Computed values

Al3In4Sb7 [R3m] (ordered, space group R3m, 14% unlike pairs) was studied in DFT (LDA) (remark: doubtful: it includes the strain energy of another functional's geometry), where its energy relative to the R3m order with 29% unlike pairs equals 0.923 meV/atom.
Within DFT-HSE06, Pb3CdSnTe5 [R3m] (R3m order with 21% unlike pairs) (remark: doubtful: it includes the strain energy of another functional's geometry) is found to have an energy relative to the R3m order with 29% unlike pairs of -2.254 meV/atom.
Al5P2AsSb2 [R3m] (ordered, space group R3m, 43% unlike pairs) was studied in N12 (remark: doubtful: it includes the strain energy of another functional's geometry), where its energy relative to the R3m order with 29% unlike pairs equals 1.647 meV/atom.
Within MACE-MPA-0 (machine-learned potential), SnPb3MgTe5 [R3m] (ordered, space group R3m, 21% unlike pairs) is found to have an energy relative to the R3m order with 29% unlike pairs of 0.609 meV/atom.